Within GW (G0W0 from r2SCAN), Hf₃SiO₈ (space group I-42m) is found to have a calculated band gap of 6.92 eV.